| Crystal | System | Method | Remark | max. W-O bond length (adsorbate) [angstrom] |
|---|---|---|---|---|
| WO2Cl2 adsorbed on Si-terminated tetragonal WSi2(112) precovered with 5.6 I per nm² | 1.24 nm² cell | rev-vdW-DF2 | the surface itself rearranges; the layer rearranges into a lower form than its reference; an adsorbed state may be short-lived; may include a further rebuilding of the surface | 2.11 |